Task: estimate the rev-vdW-DF2 result for solid-state Ga(iPr-guan)3 (hypothetical P-1 molecular crystal with 2 formula units in the primitive cell, packing taken from the In analog).
Answer: lowest optical phonon frequency at Γ 28 cm^-1